Compound, Symmetry, Case, Theory, Calculated bandgap [eV], expt.
tetragonal Nb₆WPd(100), I4/mmm, 6.9 Å slab, HSE12, 0.00, -
Ba₃Cu₂O₅, -, "(010)-oriented film, ~8 Å thick, indexed on the ordered crystal's axes, outermost Ba replaced by Ca", HSEsol, 1.12, -
Sc5Rh4Sn, P4/mmm, "(110) surface, 4.4 Å film", HSE06 hybrid DFT, 0.00, -
Ga2AlAsTe3, Cm, -, HSE06 hybrid DFT, 0.77, -
trigonal Ce₂N₂Se(112̄0), P3̄m1, 3.9 Å slab, r2SCAN meta-GGA, 1.42, -
CaCl₂, -, "(101)-oriented film, thickness of about 14 Å, with substitution of the outermost Cl by I", HISS, 5.31, -
Ca5Ir3S6O6, P-62m, -, HSE06 hybrid DFT, 0.00, -
Cd2Zn3S5, Cm, "(010) surface, 7.8 Å film", HSE06 hybrid DFT, 3.12, -
tetragonal TaRh, P4/mmm, -, HISS+SOC, 0.00, "TaRh (phase not stated): band gap 0 eV (a metal, no gap)"
orthorhombic HfZrO, Cmmm, -, HSE06 hybrid DFT, 0.00, -
tetragonal LaRh₄Sn₆(001), I4̄2m, 9.6 Å slab, HSE06 hybrid DFT, 0.00, -
rhombohedral VMo₄(0001), R3̄m, 4.5 Å slab, r2SCAN meta-GGA, 0.00, -
tetragonal LaAu₂Ag₂(100), I4/mmm, 6.0 Å slab, HSE06 hybrid DFT, 0.00, -
half-Heusler ZrRhSb, -, -, HSE06 hybrid DFT, 1.60, -
monoclinic Hf₂Mo₃Ge₄(100), P2₁/c, 12.8 Å slab, DFT (PBEsol), 0.00, -
tetragonal Ti₂PtNi₂(100), P4/mbm, 13.4 Å slab, HISS, 0.00, -
rhombohedral Ca₂Mg₄Zn(0001), R3̄m, 7.4 Å slab, HSE06 hybrid DFT, 0.00, -
tetragonal BaMnRhP₂(100), I4̄m2, 5.9 Å slab, HSE06 hybrid DFT, 0.00, -
tetragonal Sc₃RhGa₂(110), P4/mmm, 7.0 Å slab, HSE06 hybrid DFT, 0.00, -
tetragonal Mo₄BSi, P4/mcc, -, DFT (PBEsol), 0.00, -
tetragonal NbAl, P4/nmm, -, HSE06 hybrid DFT, 0.00, -
CeRh2Sn2, P4/nmm, -, HSE06 hybrid DFT, 0.00, -
tetragonal Ca₅PdAu₄(110), P4/mmm, 7.5 Å slab, HSE06 hybrid DFT, 0.00, -
hexagonal TaAgS₂(101̄0), P6₃/mmc, 8.5 Å slab, HSE06 hybrid DFT, 0.00, -
orthorhombic Sr₄Pd₈Bi₃Sb, Fmm2, -, HSE06 hybrid DFT, 0.00, -
rhombohedral TiF, R3̄m, -, HSE06+D3(BJ), 0.00, -
K2Li2HfSe4, C2/m, "(010) surface, 8.0 Å film", N12-SX, 2.60, -
Co₅Pt₆Cu, -, "(010)-oriented film, t_film ≈ 11 Å, surface ∥ parent {110}_tet", HSE06 hybrid DFT, 0.00, -
trigonal ordered TaW₀.₅Mo₀.₅C₂(112̄0), P3m1, 5.9 Å slab, DFT (PBEsol), 0.00, -
monoclinic Cd₃Zn₃Te₂S₂Se₂, Cm, -, DFT (PBEsol), 0.28, -
tetragonal NbAu, P4/mmm, -, OFR2, 0.00, -
Ag2In, Pnma, -, HISS, 0.00, -